| Compound | Space group | System | Functional | Remark | Result |
|---|---|---|---|---|---|
| gas-phase dissociation TiMeCl3 → TiCl3 + CH3 | - | - | CCSD(T)//ωB97X-D3(BJ) | not checked against measurements; some of this molecule's thresholds have a large triples correction | energy required to break the bond at T = 0 K 2.37 eV |
| 50% Zr-substituted polar orthorhombic HfO2 (Pca21) with layer-by-layer dopant filling of adjacent cation planes normal to b | - | zero external stress, Hf16Zr16O64 periodic cell, one domain, index 1 for the long axis and 3 for the polar axis, pointing along P relative to fluorite | DFT-LDA | not checked against measurements | elastic tensor component C44 91 GPa; elastic tensor component C55 98 GPa; elastic tensor component C66 138 GPa |
| interstitial H at the WSi2(110)/TaN(0001) coincidence interface (tetragonal WSi2, Ta-terminated WC-type TaN) | - | solute coverage 1 atom per 0.71 nm², 4:9 coincidence cell, 0.2° rotation, TaN strained 3.1% and 2.3% | DFT (PBEsol) | the same calculation in r2SCAN missed its lab check; an idealized interface, with no sites tried inside the TaN; the conductor would break within itself first | change in Griffith work of interfacial separation per solute atom (Rice-Wang, negative if embrittling), solute on the TaN fracture surface -1.46 eV |
| amorphous In-Ga oxide (In:Ga = 3:1) | - | In atom (bonded to 5 O; 3.85 Å from the defect) at an O vacancy holding one H (charge -1; as H on metal; the missing O was bonded to 4 In; nearest metals Ga at 1.6 Å, In at 2.2 Å, In at 2.3 Å, In at 2.6 Å and In at 3.7 Å) | HSE06 on r²SCAN geometries | such values missed their lab check, which had only other elements; a learned potential made the glass; it may ionize in a larger cell; metals trap two of the electrons, and in HSE06 such forms are almost never as stable as charge +1; the sign means little, as η is near 1 | indium-115 quadrupolar coupling C_Q -245 MHz |
| the gas-phase dissociative electron attachment e⁻ + ReO(NMe2) → ReO + NMe2⁻ | - | - | CCSD(T)//ωB97X-D3(BJ) | not checked against measurements; some of this molecule's thresholds have a large triples correction; a ground state's spin is unsure; lacks the spin-orbit correction | thermodynamic threshold (T = 0 K) 3.38 eV |
| initially bare Ge(100), with buckled dimers (p(2×2)), after adsorbing 4.7 Br per nm² | - | reaction 1/2 Br2(g) → Br(surface), 1.28 nm² cell | rev-vdW-DF2//r²SCAN+rVV10 | r2SCAN+rVV10 missed its lab check on metals | mean ΔE_rxn from zero up to this coverage -1.70 eV; mean energy of reaction for raising the coverage from 3.1 per nm² to this value -1.59 eV |
| NbC | #225 | vacancy-assisted Cu migration, substitutional on the C site, paired with a C vacancy, chemical potentials limited by the elemental phases or spontaneous vacancy formation, competing compounds neglected | DFT (r2SCAN) | this method missed its lab check; diffusion in real samples may be far faster | Nb-rich activation energy for diffusion via equilibrium vacancies 2.69 eV; C-rich activation energy for diffusion via equilibrium vacancies 2.75 eV |
| Cl-terminated Si(111) with one Cl per top-layer Si atom | - | etch step F(g) → F (on its neighbour Si), with the surface's Si-Si parted (the first reaction of F• near the Si-Si back bond of (*Si)2SiCl2; once the site has reacted with 1 Cl2), cell area 1.15 nm² | RPBE//r²SCAN+rVV10 | r2SCAN+rVV10 missed its lab check on barriers; a barrierless path may exist; an adsorbed atom starts beneath the surface; another bond may react more easily; includes the strain of a crowded layer; its electronic state is in doubt; semilocal DFT tends to lower or remove radicals' barriers; the etchant has already bound at the start; the saddle covers only part of the step; the saddle may be that of another motion | activation energy of the reverse reaction 1.23 eV |
| non-crystalline HfO2 with 6.7 surface OH groups per square nanometer | - | FC6H4NH2 adsorbed, supercell area of 1.19 nm² | rev-vdW-DF2//r²SCAN+rVV10 | not checked against measurements; one patch of a glass that a learned potential made | E_ads of the molecule (negative = bound) -1.19 eV |
| InGaZnO4 in a low-density amorphous state at 4.75 g/cm³ | - | In atom (with a share of the trapped electrons; neighbours O at 2.17, 2.30 and 2.51 Å; nearest metal Zn at 3.14 Å; 3.22 Å from the defect) at an O vacancy holding one H (charge -1; as H on metal; the missing O was bonded to 2 In, 1 Ga and 1 Zn; nearest metals Zn at 2.1 Å, Ga at 2.2 Å, In at 2.6 Å, Ga at 3.2 Å and In at 3.2 Å) | r²SCAN ΔSCF | not checked against measurements; a learned potential made the glass; it may ionize in a larger cell; metals trap two of the electrons, and in HSE06 such forms are almost never as stable as charge +1; includes a lasting rearrangement of the glass; without the cell's charged background, about 0.2 eV higher per unit of positive charge | In 3d binding energy relative to the average for indium in the defect-free film -1.05 eV |
| antipolar orthorhombic (Pbca) ZrO2 with Sn on 3.12% of the cation sites and uncompensated vacancies on 1.56% of the O sites | - | stress-free, one quasi-random Zr31SnO63 cell | DFT (PBEsol) | not checked against measurements | smallest of the three pseudocubic lattice parameters 5.013 Å; intermediate-length cell edge in the pseudocubic setting 5.085 Å; largest pseudocubic lattice parameter 5.256 Å |
| vacancy-compensated Li-doped ZrO2 in the antipolar Pbca structure, 6.25% Li on cation sites, 4.69% V_O on O sites | - | zero stress, one Zr30Li2O61 special quasirandom structure (SQS) | r²SCAN+rVV10 | - | Bader charge of Li (average) 0.91 e; Bader charge of Zr (average) 2.68 e; Bader charge of O (average) -1.35 e |
| aqueous conversion of [Zn(C2H7O7P2)(H2O)4]⁺ (octahedral, singlet, ligand bound by 2 phosphoryl O, protonated at alcohol O and phosphoryl O ×3) to [Zn(C2H7O7P2)(H2O)4]⁺ (octahedral, singlet, ligand bound by 1 alcohol OH and 1 phosphoryl O, protonated at coordinated alcohol O and phosphoryl O ×3) | - | ligand, in any protonation state: 1-hydroxyethane-1,1-diphosphonate | PBE0-D3(BJ)/SMD//B3LYP-D4 with no outer waters | not checked against measurements | change in standard Gibbs free energy at 25 °C -2.4 kJ/mol |
| Si3Ge (P-4m2) containing 1.5×10²¹ Ga atoms/cm³ in place of 4.17% of the Si atoms | - | ordered alloy, periodic array of neutral dopants, site beside 2 Si and 2 Ge, at the undoped r2SCAN lattice, site symmetry mm2, no spin-orbit coupling | LAK on r²SCAN geometries | not checked against measurements; another form is close in energy, and other methods may prefer it | Fermi level position below the valence band maximum of the undoped host at the same hole concentration with a jellium background 0.420 eV |
| reaction GeF(OH)3⁺(g) → Ge(OH)3(g) + F⁺(g) | - | - | ωB97M-V//ωB97X-D3(BJ) | not checked against measurements | dissociation energy at 0 K 11.48 eV |
| gas-phase ion-pair formation e⁻ + Nb(NtBu)F2 → NbF2⁻ + NtBu⁺ (rearranged) + e⁻ | - | - | r²SCAN-D4//ωB97X-D3(BJ) | not checked against measurements | thermodynamic threshold (T = 0 K) 10.30 eV |
| HCO adsorbate on molybdenum (110) with ethylbenzene preadsorbed at an areal density of 1.7 nm⁻² | - | 1.75 nm² cell, PhEt: ethylbenzene | rev-vdW-DF2 | this method missed its lab check on clean surfaces; the search may have missed a lower arrangement of the layer; the clean surface's cell may differ in width | shift in adsorption energy vs. the clean surface (positive if weaker) -0.01 eV |
| gas-phase reaction Hf(NMe2)4 + H2S → Hf(NMe2)3(SH) + HNMe2 | - | - | transition-state theory on CCSD(T)//PBE0-D3(BJ) | not checked against measurements; the reactants first form a complex; the barrier from the reactants' complex may be much higher | log10(k′/s⁻¹), with k′ the pseudo-first-order rate constant at 100 Pa co-reactant and 200 °C 1.8; log10(k′/s⁻¹), with k′ the pseudo-first-order rate constant at 100 Pa co-reactant and 300 °C 1.8; log10(k′/s⁻¹), with k′ the pseudo-first-order rate constant at 100 Pa co-reactant and 400 °C 1.9 |
| a-Si3N4 surface bearing 4.3 NH2 groups and 4.3 NH groups per nm² | - | reaction [C2H3O2]* + HfI4 → I* + [C2H3O2]HfI3 at a full inhibitor layer of acetic acid (bound by AcOH + NH2* → C2H3O2* + NH3; 4.3 per nm²), less one molecule per cell,, supercell area of 1.16 nm² | rev-vdW-DF2//r²SCAN+rVV10 | not checked against measurements; its edge-sharing tetrahedra may be unusually reactive; one patch of a glass that a learned potential made; the slab has a lower form | E_TS relative to the separated reactants 0.85 eV; surface reaction barrier starting from the adsorbed state 2.30 eV; reaction energy from the separated reactants to the adsorbed products -0.69 eV; net reaction energy with reactants and products at infinite separation 0.09 eV |
| amorphous InGaZnO_x (In/Ga/Zn molar ratio 3/2/1) | - | In atom (bonded to 6 O; 3.99 Å from the defect) at an O vacancy holding two H (charge 0; as two H on metals; the missing O was bonded to 2 In and 1 Zn; nearest metals In at 2.0 Å, Zn at 2.3 Å, In at 2.4 Å, Ga at 2.8 Å and Ga at 3.4 Å) | HSE06 on r²SCAN geometries | such values missed their lab check, which had only other elements; a learned potential made the glass | indium-115 quadrupolar coupling C_Q 286 MHz |
| gaseous InMe2(CH2Ph)⁺ | - | doublet, cation of: (benzyl)dimethylindium | ωB97X-D3(BJ) | - | Hirshfeld charge q(In) 0.71 e; Hirshfeld partial charge on each Me ligand -0.06 e; Hirshfeld charge on the benzyl ligand 0.40 e; Hirshfeld spin on In 0.06; sum of Hirshfeld atomic spin populations within each CH3 ligand 0; Hirshfeld spin population on the benzyl ligand 0.93 |
| an adlayer of atomic F on Rh(111) | - | 1.01 nm² cell | r²SCAN+rVV10//rev-vdW-DF2 | the surface itself rearranges; the slab's lower magnetic state isn't used | mean reaction energy per adsorbate for forming the adlayer from F2(g), at 17.9 nm⁻² -2.01 eV |
| gas-phase reaction SeH(NHtBu) → SeH + NHtBu | - | - | r²SCAN-D4//PBE0-D3(BJ) | not checked against measurements | BDE at 298 K 205.2 kJ/mol |
| initially bare W(110), then modified (added F: 7.1 per nm²) | - | recoil ejection of F from the surface, kick along the outward normal to the F atom, which has 2 F-W bonds to the surface and is outermost, 0.85 nm² cell at 0 K, one trajectory after a recoil of 5.525 eV | r²SCAN molecular dynamics | - | increase in potential energy at t = 7.43 fs 1.05 eV; increase in potential energy at t = 16.1 fs 2.51 eV; increase in potential energy at t = 24.9 fs 3.45 eV; increase in potential energy at t = 37.89 fs 4.13 eV; increase in potential energy at t = 53.38 fs 4.42 eV; increase in potential energy at t = 67.61 fs 4.50 eV |
| an O vacancy near the interface of HfO2/SiO2 on Si(001) | - | 0.3 Å into the Si from interface 1, the upper (001) face of Si against SiO2, total charge 0, reaction: among the atoms of Si-Si + HCl, a step that breaks Si-Si, Hf-Cl and O-H and forms Si-H, Si-Cl and Si-H | DFT (r2SCAN) | one path at one site in one model; a more direct path may be much lower; an end point may not be fully relaxed; more than one step, with one saddle converged; not checked against measurements | energy at the top of the minimum-energy path relative to the unreacted neutral site and isolated HCl 0.79 eV |
| gas-phase silylation MoO2(acac)2 + Si2H6 → MoO2(SiH3)(acac) + SiH3OC(CH3)(CHC(CH3)(O)) | - | acac: acetylacetonate | ωB97M-V//ωB97X-D3(BJ) | - | quantum tunnelling correction factor at 100 °C from the Eckart model for the highest transition state 1; quantum tunnelling correction factor at 200 °C from the Eckart model for the highest transition state 1; quantum tunnelling correction factor at 300 °C from the Eckart model for the highest transition state 1; quantum tunnelling correction factor at 400 °C from the Eckart model for the highest transition state 1 |
| a-SiO2 slab carrying 1.4 free OH per nm² of surface | - | etch step (*O)SiF3 + HF(g) → *OH + SiF4(g) (HF breaking the last Si-O back bond; once the site has reacted with 2 HF), Si site, reactant r(Si-F) = 1.56, 1.57, 1.58 Å and r(Si-O) = 1.59 Å, rupture of the 1.59 Å bond, A_cell = 1.45 nm² | r²SCAN+rVV10 | not checked against measurements; one patch of a glass that a learned potential made; one site of one small amorphous model; the surface is metastable, as it has a lower form | initial-state adsorption energy E_ad (negative for binding) -0.59 eV; reaction energy ΔE_r (free reactants → free products) 0.00 eV; rxn energy (sep. reactants → sep. products, best site found) -0.12 eV; energy of the adsorbed products relative to the separated reactants -0.30 eV; desorption energy of the gas-phase product 0.31 eV |
| gaseous OF2 | - | name: oxygen difluoride | binary-encounter-Bethe (BEB) theory on Hartree-Fock orbitals with an ωB97M-V threshold | not checked against measurements | Maxwell-averaged electron ionisation rate coefficient ⟨σv⟩ at T_e = 2 eV 8.5e-18 m³/s; Maxwell-averaged electron ionisation rate coefficient ⟨σv⟩ at T_e = 3 eV 1.2e-16 m³/s; Maxwell-averaged electron ionisation rate coefficient ⟨σv⟩ at T_e = 5 eV 1.4e-15 m³/s; Maxwell-averaged electron ionisation rate coefficient ⟨σv⟩ at T_e = 10 eV 1.2e-14 m³/s |
| interstitial F in the subsurface of Ni/Si-terminated NiSi(111) | - | axes b < a < c, 1.3 F atoms/nm², most stable site 2.15 to 4.3 Å deep | BEEF-vdW on rescaled rev-vdW-DF2 geometries | the same calculation in rev-vdW-DF2 missed its lab check on pure metals; a host atom moved far off its site | absorption energy of fluorine with respect to gaseous HF minus half a molecule of H2 (negative values are exothermic) 2.41 eV; energy relative to the F adatom 4.20 eV |
| aqueous half-reaction [MoF5(H2O)] + e⁻ ⇌ [MoF5(H2O)]⁻ | - | - | PBE0-D3(BJ)/SMD//B3LYP-D4 with no outer waters and a literature proton hydration energy | the same calculation in ωB97M-V/SMD missed its lab check; the method's mean absolute error on like measurements is 0.38 V | standard electrode potential relative to the standard hydrogen electrode (SHE) 0.87 V |
| reaction MoBr4* + Si* → MoBr3* + SiBr* on Si-terminated Mo3Si(110) | - | - | harmonic transition-state theory on r²SCAN+rVV10//rev-vdW-DF2 | the same calculation in rev-vdW-DF2 missed its lab check on barriers; the saddle has no imaginary mode on a rigid slab; the barrier may be too low, as DFT didn't follow the whole path | log10 of the forward rate constant in site⁻¹ s⁻¹ at 200 °C and unit coverages 7.1; log10 of the forward rate constant in site⁻¹ s⁻¹ at 300 °C and unit coverages 8.1; log10 of the forward rate constant in site⁻¹ s⁻¹ at 400 °C and unit coverages 8.8; log₁₀(k_−1/s⁻¹), reverse step, per site with θ = 1 for each reacting adsorbate, T = 300 °C 4.4 |
| AlTi2C | #194 | O bound to the Ti vacancy, O coordinated by 3 Ti, one Al displaced from its lattice site onto the Ti sublattice | PBEsol on rescaled r²SCAN geometries | not checked against measurements; the lone vacancy reconstructs, with one Al atom moved from its own site to a site of Ti | E_b of interstitial O to the vacancy (no ZPE, E_b > 0 for attraction) 0.61 eV; zero-point-corrected vacancy binding energy E_bind of interstitial O (ZPE from r2SCAN, positive when binding is favorable) 0.61 eV |